## AgCu2AsS4 (I-42m)
r²SCAN results
Ag-projected ⟨ω_ph⟩: 71 cm⁻¹
Cu-projected ⟨ω_ph⟩: 110 cm⁻¹
As-projected ⟨ω_ph⟩: 200 cm⁻¹
S-projected ⟨ω_ph⟩: 249 cm⁻¹

## hexagonal SrAgAs (P-62m, #189)
r²SCAN results
Sr-projected ⟨ω_ph⟩: 122 cm⁻¹
Ag-projected ⟨ω_ph⟩: 68 cm⁻¹
As-projected ⟨ω_ph⟩: 133 cm⁻¹

## Mg2NiH4 (C2/c)
r²SCAN results
Mg-projected ⟨ω_ph⟩: 224 cm⁻¹
Ni-projected ⟨ω_ph⟩: 197 cm⁻¹
H-projected ⟨ω_ph⟩: 1032 cm⁻¹

## monoclinic MgV8O20 (Pm, #6)
r2SCAN+U+rVV10 results
arithmetic mean of the phonon frequencies: 415 cm⁻¹
Debye temp. (from avg. phonon frequency): 797 K
width of the widest forbidden frequency range between phonon bands: 91 cm⁻¹
vibrational energy at 0 K: 77.2 meV atom⁻¹
specific heat at constant volume at 298 K: 0.688 J/g·K